First-principles data

Formula, Space group, Case, Method, Ionization potential (IP) [eV]
rhombohedral CdSnTe3, R3m, "(11-20) slab, 4.4 Å thick layer", PBE, 5.04
zinc-blende AlP, F-43m, "(110) surface, 3.9 Å film", PBE+D3(BJ), 5.85